bare Ir(111) surface, ordered monolayer of the phosphonic acid C11H25O4P (R-PO(OH)2 → RPO3H* + ½ H2, R = 11-hydroxyundecyl), 5.24 molecules per nm², 1 per cell
functional: optB88-vdW on rev-vdW-DF2 geometries
remark: this kind of calculation missed its lab check; such changes were mostly too negative; noisy by about 0.05 eV
overlayer-induced change in work function ΔW: -2.31 eV

pristine (0001) surface of hexagonal La2O3, ordered monolayer of the sulfonic acid C6H6O3S (R-SO3H → RSO3* + H*, R = phenyl, H* on a surface anion), 2.99 molecules per nm², 2 per cell
functional: r2SCAN+rVV10 on rev-vdW-DF2 geometries
remark: this kind of calculation missed its lab check; such changes were mostly too negative; includes a rearrangement of the surface
change in work function after coating, taken as the vacuum-level step with band bending neglected: -1.66 eV

bare Rh(111) surface, ordered monolayer of the carboxylic acid C13H23F3O2 (R-COOH → RCOO* + ½ H2, R = 12,12,12-trifluorododecyl), 3.22 molecules per nm², 1 per cell
functional: BEEF-vdW on rev-vdW-DF2 geometries
remark: this kind of calculation missed its lab check; such changes were mostly too negative
overlayer-induced change in work function ΔW: -0.61 eV

bare wurtzite ZnO(10-10), ordered monolayer of the carboxylic acid C13H23F3O2 (R-COOH → RCOO* + H*, R = 12,12,12-trifluorododecyl, H* on a surface anion), 2.98 molecules per nm², 1 per cell
functional: rev-vdW-DF2
remark: this kind of calculation missed its lab check; such changes were mostly too negative
change in work function after coating, taken as the vacuum-level step with band bending neglected: -0.17 eV

bare Pt(111), ordered monolayer of the carboxylic acid C13H10O2 (R-COOH → RCOO* + ½ H2, R = biphenyl-4-yl), 5 molecules per nm², 2 per cell
functional: BEEF-vdW on rev-vdW-DF2 geometries
remark: this kind of calculation missed its lab check; such changes were mostly too negative
overlayer-induced change in work function ΔW: -2.26 eV

bare CoSi2(111), ending in a Si-Co-Si trilayer, ordered monolayer of the thiol C8H18S (R-SH → RS* + ½ H2, R = octyl), 4.1 molecules per nm², 2 per cell
functional: r2SCAN+rVV10 on rev-vdW-DF2 geometries
remark: this kind of calculation missed its lab check; such changes were mostly too negative
overlayer-induced change in work function ΔW: -1.92 eV

α-quartz SiO2(10-10) with 7.6 vicinal silanols per nm², ordered monolayer of the silanetriol C8H20O3Si (O-H* + R-Si(OH)3 → O-Si(OH)2R* + H2O, R = octyl), 3.82 molecules per nm², 1 per cell
functional: r2SCAN+rVV10 on rev-vdW-DF2 geometries
remark: this kind of calculation missed its lab check; such changes were mostly too negative; the silanes aren't cross-linked
change in work function after coating, taken as the vacuum-level step with band bending neglected: -0.33 eV

Si(111), with one H on each top Si atom, ordered monolayer of the alkene C9H10 (Si-H* + R-CH=CH2 → Si-CH2CH2R*, R = benzyl), 3.91 molecules per nm², 2 per cell
functional: rev-vdW-DF2
remark: this kind of calculation missed its lab check; such changes were mostly too negative
change in work function after coating, taken as the vacuum-level step with band bending neglected: -0.65 eV